Simulation summary

Formula, Space group, System, Functional, Result
Cu₂HgSnTe₂Se₂, No. 5, gap: HSE06, "Meep, on r²SCAN+rVV10", reticle-induced offset in best focus between two pitches 6.0 nm; contrast for dense lines and spaces on the mask 95.5 %
spinel Ni₂GeO₄, -, "temperature: 300, mass of: Ge, mass: 28.1", "Boltzmann equation in r²SCAN+U, with Ge's mass set to 28.1", "average phonon linewidth-to-frequency ratio at 300 K from the r2SCAN+U Boltzmann transport equation with the mass of one element modified 0.90 %; κC/(κP + κC) at T = 300 K (phonon BTE, r2SCAN+U, mass substitution on one element) 1.00 %; proportion of heat-carrying phonon scattering caused by 4-phonon interactions at 300 K (Peierls-Boltzmann equation, r2SCAN with a Hubbard U correction, one element assigned a different mass) 3.0 %; phonon mean free path at 50% cumulative lattice thermal conductivity at 300 K (BTE, r2SCAN+U, one element's mass changed) 187.3 nm"
Sc₅Si₆, No. 65, -, r2SCAN, enthalpy of formation -0.76 eV per atom
Tl3PrS3, P21/m, -, HSE06, volume per atom 32.5 Å³/atom
RuGa12, Im-3m, -, r2SCAN, crystallographic density Dx 6.95 g/cc; ΔE vs. competing phases 69 meV atom⁻¹; cohesion energy 3.16 eV per atom; density of states at the Fermi energy 0.27 per eV per atom
InAl₄Sb₅, No. 44, -, "AMSET without the carriers' screening of phonons (r²SCAN's bands fitted to HSE06's, with spin-orbit coupling)", "POP share of the total hole scattering rate at 600 K (pure crystal) 85 %; best-to-worst-axis S²σ ratio at 600 K from AMSET, at the hole concentration that maximises the best-axis S²σ 1.6; (S²σ)_max for hole doping along the highest-PF axis (AMSET, T = 600 K) 36.0 μW/(cm K²); AMSET-predicted p-type electrical conductivity at a carrier density of 10¹⁹ cm⁻³ and T = 600 K 136 S/cm; hole drift mobility μ computed using AMSET at a carrier density of 10¹⁹ cm⁻³ and 600 K 85 cm² V⁻¹ s⁻¹"
Ca₂Mg₂As₂O, No. 139, -, r2SCAN, volume per atom 19.0 Å³/atom
RbHfSe₂, No. 164, (101̄1) slab, r²SCAN+rVV10, γ_surf 0.52 J/m2
CsLiCrO₄, No. 14, -, r2SCAN, volume per atom 17.5 Å³/atom
NaCdCl₃, No. 62, -, an optimally tuned hybrid with spin-orbit coupling, calculated Eg 6.65 eV
GaSb₃O₆, No. 36, -, r²SCANh, net magnetization 0.00 Bohr magnetons per atom
Zr₈N₅, No. 166, -, r2SCAN, rigidity modulus 85 GPa; elastic modulus (E) 221 GPa
ReRu, No. 187, -, r2SCAN, rigidity modulus 207 GPa; elastic modulus (E) 524 GPa
Ga₂SnTe, No. 122, -, HSE06 with independent particles, HSE06 high-frequency dielectric constant in the independent-particle approximation 12.79; α_HSE06(193 nm) 155.38 per μm
Th₂BI₂, No. 166, -, r²SCAN+rVV10, crystallographic density Dx 7.78 g/cc; ΔE vs. competing phases -63 meV atom⁻¹; cohesion energy 5.35 eV per atom; density of states at the Fermi energy 0.42 per eV per atom
Hg₈In, No. 12, (111) slab, r²SCAN+rVV10, γ_surf 0.50 J/m2
CdIn₂GeN₄, No. 121, -, strained cells' stresses (r²SCAN), longitudinal modulus M passed to AMSET 234 GPa
FePt₂, No. 139, "double counting: fixed, kelvin: 600, wavelength: 800", "r²SCAN+DMFT at 600 K with a fixed double counting, paramagnetic, from the conductivity under 0.5 eV", plasma energy from the DMFT conductivity integrated up to 0.5 eV 6.23 eV
Na₄Au₃Al, No. 160, -, r2SCAN, volume per atom 19.6 Å³/atom
Sc₅Nb₂C₇, No. 65, -, PBEsol, rigidity modulus 80 GPa; elastic modulus (E) 205 GPa
ZrSnSe₄, No. 164, -, r²SCAN+rVV10, enthalpy of formation -1.01 eV per atom
Ag₃SnTe₃, No. 148, -, r2SCAN, volume per atom 33.1 Å³/atom
zircon-type LuAsO₄, -, -, HSE06, calculated Eg 6.03 eV
NaNi4As3, P4/mmm, -, r2SCAN, bulk modulus B0 105 GPa